{"compound": "TiO₂(101) (anatase, clean surface)", "system": "surface Ti atom (bonded to 5 O, and to F of the adsorbate; 0.7 Å below the adsorbate-free surface's top heavy atom; one of 2 alike) beside intact adsorbed MoF6, surface coverage 0.86 nm⁻²", "method": "r2SCAN ΔSCF on r2SCAN+rVV10 geometries", "remark": "its lab check passed, but had no case like this; at best metastable, as a reacted form is lower; less sure for a transition metal in a compound", "core-level Ti 2p3/2 binding-energy shift (relative to the substrate's own line) [eV]": 0.02, "initial-state part of the Ti 2p3/2 shift (relative to the substrate's own line) [eV]": -0.19, "final-state (screening) part of the Ti 2p3/2 shift (relative to the substrate's own line) [eV]": 0.21}